{"formula": "gaseous IrFCl3", "case": "name: trichlorofluoroiridium", "xc": "ωB97M-V//ωB97X-D3(BJ)", "negative-ion energy change on relaxing from the neutral's geometry [eV]": -0.17}